Calculated properties

* stishovite (silica) [P42/mnm, No. 136]: HSE06 with spin-orbit coupling, on the junction's k-mesh calculated bandgap of the junction crystal including SOC 7.66 eV
* Zn2PtO4 [Imma]: HSE06 with spin-orbit coupling, on the junction's k-mesh calculated bandgap of the junction crystal including SOC 2.45 eV
* hexagonal GaTe [P63/mmc]: HSE06 with spin-orbit coupling, on the junction's k-mesh calculated bandgap of the junction crystal including SOC 0.76 eV
* monoclinic SrSe3 [Pc, No. 7], plane: (1 0 -1), donors: 10, acceptors: 10, bias: 0.3, permittivity: 13.6: HSE06 with spin-orbit coupling, on the junction's k-mesh calculated bandgap of the junction crystal including SOC 1.28 eV
* CuIn2Se3I [Cm]: HSE06 with spin-orbit coupling, on the junction's k-mesh calculated bandgap of the junction crystal including SOC 1.18 eV
* monoclinic BiSb3S6 [P21/m, No. 11], donors: 5, acceptors: 5, bias: 0.3: HSE06 with spin-orbit coupling, on the junction's k-mesh calculated bandgap of the junction crystal including SOC 1.54 eV
* InAsSe [Cmc21], donors: 5, acceptors: 5, bias: 0.3: HSE06 with spin-orbit coupling, on the junction's k-mesh calculated bandgap of the junction crystal including SOC 1.54 eV
* rhombohedral Ag3BiMg2O6 [R-3c, No. 167]: HSE06 with spin-orbit coupling, on the junction's k-mesh calculated bandgap of the junction crystal including SOC 1.53 eV